DFT results

Si(100)(2×1)-F, one F atop each dimer atom, etch step (*Si)GeF3 + HF(g) → *SiH + GeF4(g) (HF breaking the last Ge-Si back bond; once the site has reacted with 2 F2; Ge in place of the reacting Si atom), periodic surface cell, 1.18 nm² in area by ωB97M-V//r2SCAN+rVV10 (remark: r2SCAN+rVV10 missed its lab check on barriers) => activation barrier (from the adsorbed state) 2.38 eV, transition-state energy (relative to the separated reactants) 2.00 eV, reverse barrier (from the adsorbed products) 2.37 eV, overall barrier (largest rise from any state to a later one, desorption included) 2.38 eV
Ge(110) surface with its remaining dangling bonds terminated by H, reaction PH2C(CH3)3(g) → PHC(CH3)3* + H* (dissociative adsorption) at two bonded surface atoms (bare Ge and bare Ge), slab model with a 1.36 nm² lateral cell by r2SCAN+rVV10 (remark: this method missed its lab check on barriers) => activation barrier (from the adsorbed state) 0.98 eV, transition-state energy (relative to the separated reactants) -0.40 eV, reverse barrier 1.05 eV
SiO₂(101) surface (α-cristobalite) bearing 4.9 OH/nm² as single silanols, reaction O-Zr(C5H5)(NMe2)2* + NH3 → O-Zr(C5H5)(NH2)(NMe2)* + HNMe2 (co-reactant's ligand exchange; following O-H* + ZrCp(NMe2)3 → O-Zr(C5H5)(NMe2)2* + HNMe2; the grafted Zr is bonded to one O of the surface), slab model with a 1.63 nm² lateral cell by r2SCAN+rVV10 (remark: this method missed its lab check on barriers; a barrierless path may exist; a higher saddle may lie on the way; a lower path may exist; other bonds change too) => activation barrier (from an intermediate) 1.26 eV, transition-state energy (relative to the separated reactants) -0.16 eV, reverse barrier (from an intermediate) 0.31 eV, overall barrier (largest rise from any state to a later one, desorption included) 1.65 eV
β-Si3N4(0001) with 6.0 NH2 and 6.0 NH per nm², etch step (*N)2(*NH)Si(NH2) + HI(g) → (*N)2(*NH)SiI + NH3(g) (HI replacing NH2), 1.50 nm² cell by HSE06-D3(BJ)//r2SCAN+rVV10 (remark: r2SCAN+rVV10 missed its lab check on barriers; a higher saddle may lie on the way; the saddle covers only a later part of the step; the saddle may be that of another motion) => activation barrier (from the start of the path) 2.04 eV, transition-state energy (relative to the separated reactants) 0.65 eV
clean Mo(110), reaction benzaldehyde → C7H5O* + H* (by C-H scission), 1.12 nm² of surface per supercell by optB88-vdW//r2SCAN+rVV10 (remark: r2SCAN+rVV10 missed its lab check on barriers) => activation barrier (from the adsorbed state) 0.70 eV, transition-state energy (relative to the separated reactants) -3.24 eV
hydrogenated amorphous silicon, with 10% H (modelled as H12Si108), reaction Si-Si + H2 → Si-H + H-Si of one molecule with one Si-Si bond, at one 2.43 Å bond picked for a low product, with the attacked Si bonded to 4 Si, and the leaving Si to 4 Si at angles of 62°, 91° and 119° to the bond by rev-vdW-DF2 on r2SCAN+rVV10 geometries (remark: barely checked against measurements; a learned potential made the glass; probably about 0.2 eV too low, to judge by coupled cluster on molecules; the highest of 2 saddles; a higher saddle may lie on the way) => activation barrier (from the molecule's lowest state beside the bond) 1.02 eV
clean Ru(0001), reaction C4H7O* + H2 → butanal + H* at a full inhibitor layer of butanal (bound by butanal → C4H7O* + ½ H2; 3.8 per nm²), 1.57 nm² of surface per supercell by r2SCAN+rVV10 (remark: this method missed its lab check on layers' densities and losses; includes a rearrangement of the surface; the adsorbed molecule has a nearly broken bond) => activation barrier (from the adsorbed state) 0.04 eV
a-HfO₂ with a surface OH coverage of 6.7 per nm², reaction O-H* + WCl5 → O-WCl4* + HCl, 1.19 nm² of surface per supercell by HSE06-D3(BJ)//r2SCAN+rVV10 (remark: r2SCAN+rVV10 missed its lab check on barriers; a higher saddle may lie on the way; includes a rearrangement of the surface; one patch of a glass that a learned potential made; other bonds change too; the saddle may be that of another motion) => activation barrier (from the adsorbed state) 0.79 eV